vacancy-ordered double perovskite Cs2SnI6, (001) biaxial strain, ε = -1% / WC / energy difference ΔE with respect to the unstrained lattice 0.370 meV/atom / half-trace of the in-plane stress tensor (compression negative) -0.203 GPa
ZrNbTi2O8 (C222), (010) biaxial strain, ε = +0.8% / MACE-MPA-0 (machine-learned potential) / energy difference ΔE with respect to the unstrained lattice 1.081 meV/atom / half-trace of the in-plane stress tensor (compression negative) 1.606 GPa
GeSi5 (Imm2), +1.2% shear strain between [100] and [001] / PET-MAD-S 1.6 (machine-learned potential) / energy difference ΔE with respect to the unstrained lattice 0.753 meV/atom / shear stress 0.887 GPa
zinc-blende CdTe, uniaxial strain ∥ [001]: +1.2% / PBE+D3(BJ) / energy difference ΔE with respect to the unstrained lattice 0.244 meV/atom / applied uniaxial stress (σ > 0 for tension) 0.201 GPa
GeSi3O8 (C2/m), (100) biaxial strain, ε = -1.5% / SevenNet-l3i5 (machine-learned potential) / energy difference ΔE with respect to the unstrained lattice 5.941 meV/atom / half-trace of the in-plane stress tensor (compression negative) -7.533 GPa
Cu2TlSe2 (I4/mmm), -1.2% biaxial strain in the (100) plane / PET-MAD-S 1.6 (machine-learned potential) / energy difference ΔE with respect to the unstrained lattice 1.311 meV/atom / half-trace of the in-plane stress tensor (compression negative) -0.833 GPa
RuCoNi2Si8 (P2/m), +2.4% biaxial strain in (001), no Poisson relaxation / PET-OMat-S (machine-learned potential) / energy difference ΔE with respect to the unstrained lattice 16.39 meV/atom / half-trace of the in-plane stress tensor (compression negative) 7.369 GPa
In3P2As (Cc), +1% uniaxial strain along [001], other dimensions held / GFN1-xTB (tight binding) / energy difference ΔE with respect to the unstrained lattice 0.795 meV/atom / applied uniaxial stress (σ > 0 for tension) 0.943 GPa
Sn3Ge3N8 (Pm), (001) biaxial strain, ε = +2% / PET-MAD-S 1.6 (machine-learned potential) / energy difference ΔE with respect to the unstrained lattice 7.319 meV/atom / half-trace of the in-plane stress tensor (compression negative) 4.040 GPa
V2O3 (R-3m), +1.6% biaxial strain in (0001), no Poisson relaxation / PET-MAD-S 1.6 (machine-learned potential) / energy difference ΔE with respect to the unstrained lattice 11.63 meV/atom / half-trace of the in-plane stress tensor (compression negative) 6.165 GPa
w-BN (P6_3mc), uniaxial strain ∥ [11-20]: +3% / PET-OMAD-S (machine-learned potential) / energy difference ΔE with respect to the unstrained lattice 13.29 meV/atom / applied uniaxial stress (σ > 0 for tension) 23.43 GPa
FePtNi2 (Pmmm), +2.4% biaxial strain in the (001) plane, other dimensions held / EAM (force field) / energy difference ΔE with respect to the unstrained lattice 16.65 meV/atom / half-trace of the in-plane stress tensor (compression negative) 9.019 GPa
HfSnSe2Te2, two-dimensional (2D) nanosheet, in-plane ε_xx = ε_yy = +2.4% / PET-OMAD-S (machine-learned potential) / energy difference ΔE with respect to the unstrained lattice 9.124 meV/atom / mean in-plane 2D stress (positive = tensile) 1.319 N/m
V4CN3 (Pm-3m), uniaxial strain ∥ [001]: -3.6% / PBEsol (remark: doubtful) / energy difference ΔE with respect to the unstrained lattice 28.12 meV/atom
Bi2Sb2Se3Te3 (R3m), uniaxial strain ∥ [11-20]: +1% / PBE+D3(BJ) / energy difference ΔE with respect to the unstrained lattice 0.525 meV/atom / applied uniaxial stress (σ > 0 for tension) 0.574 GPa
In2Ga2As3P (P3m1), (10-10) biaxial strain, ε = +1% / GFN1-xTB (tight binding) / energy difference ΔE with respect to the unstrained lattice 1.650 meV/atom / half-trace of the in-plane stress tensor (compression negative) 1.078 GPa